Simulation summary

1. Zn2GeSiN4 [Pm, monoclinic]: DFT-PBEsol lowest optical phonon frequency at Γ (imaginary shown as negative) 112.8 cm-1
2. Sc3FeO [Pm-3m], -1.5% biaxial strain in the (111) plane: DFT-r2SCAN lowest optical phonon frequency at Γ (imaginary shown as negative) 122.8 cm-1
3. K2PCl5 [I4mm, tetragonal]: DFT-r2SCAN lowest optical phonon frequency at Γ (imaginary shown as negative) 45.79 cm-1, one-third of the trace of the high-frequency dielectric tensor 2.944, long-wavelength refractive index n∞ averaged over polarisation directions 1.716, ne − no -0.193
4. Rb2Li2PtO4 [C2/m, monoclinic]: SevenNet-0 (machine-learned potential) lowest optical phonon frequency at Γ (imaginary shown as negative) 53.46 cm-1
5. Sn7GeAs8Se8 [P2, monoclinic], 2 GPa: PET-OMat-S+D3(BJ) (machine-learned potential) lowest optical phonon frequency at Γ (imaginary shown as negative) 22.55 cm-1
6. CaZrGa [P4/nmm]: DFT-PBEsol lowest optical phonon frequency at Γ (imaginary shown as negative) 108.6 cm-1, basal-plane ρe-ph at 300 K 37.84 μΩ·cm, phonon contribution to the c-axis resistivity at 300 K 247.8 μΩ·cm, electron-phonon coupling strength λ 0.443, mean free path le of conduction electrons at 300 K 3.737 nm
7. VTaC [R3m, rhombohedral]: DFT-r2SCAN lowest optical phonon frequency at Γ (imaginary shown as negative) 195.9 cm-1
8. Ga2AlAsSb2 [Imm2, orthorhombic], constrained to the Ga2AlPSb2 lattice: DFT-HSE06 lowest optical phonon frequency at Γ (imaginary shown as negative) 60.06 cm-1